Calculated properties

- SiO2 on Si(001) (model 3), Si dangling bond (backed by three Si, a model of the Pb1 centre) with added F (charge 0; 0.2 Å into the Si from the interface; nearest its centre are F at 0.8 Å, Si at 0.8 Å and Si at 2.5 Å) in a stack: PBEsol on HSE06 geometries (remark: atoms' shifts narrowly missed their lab check; one small model of the interface) defect-induced initial-state Si 2p CLS of a single atom at 0.8 Å from the centre of the defect 0.91 eV, defect-induced initial-state Si 2p CLS of a single atom at 2.5 Å from the centre of the defect -0.02 eV, defect-induced initial-state Si 2p CLS of a single atom at 2.7 Å from the centre of the defect 0.00 eV, defect-induced initial-state Si 2p CLS of a single atom at 2.8 Å from the centre of the defect -0.01 eV, initial-state O 1s core-level shift (CLS) in binding energy due to the defect for a single atom at 3.0 Å from its centre (lower in value of 2 inequivalent sites there) -0.13 eV, defect-induced chemical shift of the oxygen 1s binding energy (initial state, one atom, higher-valued of 2 environments at 3.0 Å from the defect centre) 0.01 eV